First-principles data

Si migration by the vacancy mechanism in rutile GeO2 (P42/mnm) (path: the lowest for long-range travel along one line, on Ge's site, paired with a vacancy of Ge, charge -4) was studied in r2SCAN (remark: a rival form or path lies close; not checked against measurements), where its activation energy for migration under hydrostatic strain, volume change -1.5% equals 2.928 eV, its activation energy for migration under hydrostatic strain, volume change +1.5% equals 2.644 eV, its diffusion barrier at -2% equibiaxial strain in the (001) plane equals 3.119 eV, its diffusion barrier at +2% equibiaxial strain in the (001) plane equals 2.444 eV, its Em under [100] uniaxial stress at -1% strain equals 2.808 eV and its Em under [100] uniaxial stress at +1% strain equals 2.722 eV.

The reaction O-H* + HfCp(NMe2)3 → O-Hf(NMe2)3* + CpH (HfCp(NMe2)3 = (cyclopentadienyl)tris(dimethylamido)hafnium) on amorphous HfO2 surface bearing 6.7 OH groups per nm² (1.19 nm² surface unit cell) was studied in ωB97M-V//r2SCAN+rVV10 (remark: r2SCAN+rVV10 missed its lab check on barriers; a higher saddle may lie on the way; crowded by its periodic images; one patch of a glass that a learned potential made; other bonds change too), where its transition-state energy relative to the separated reactants equals -0.35 eV.